Calculated properties

orthorhombic palladium dioxide (#58) was studied in r2SCAN, where its magnetization M equals 0.00 μB/atom.